| Formula | System | Method | Remark | Energy above the monoclinic bulk (space group P21/c), with H2O referenced to the free molecule at 0 K [meV per cation] | Energy of the uncleaved crystal above the bulk monoclinic phase (space group P21/c) [meV per cation] |
|---|---|---|---|---|---|
| isolated slab with 8 metal-atom layers built from bulk antipolar Pbca ZrO2 in the (201) orientation | H2O adsorbed on both surfaces at 6 per 75 Å² each, indexed to lattice parameters 10.1, 5.3 and 5.1 Å | LDA on r2SCAN+rVV10 geometries | not checked against measurements | -104.2 | 26.4 |